compound	theory	remark	E<sub>m</sub> of the substitutional Zr–Rh vacancy pair along [001] [eV]	E<sub>m</sub> of the substitutional Zr–Rh vacancy pair along [1-20] [eV]	activation energy for migration of the Zr interstitial or interstitialcy along [001] [eV]	activation energy for migration of the Zr interstitial or interstitialcy along [1-20] [eV]
Zr diffusion along the Σ5 (210)[001] symmetric tilt grain boundary in fcc Rh	RPBE	the same calculation in r2SCAN missed its lab check	1.90	2.20	1.63	1.98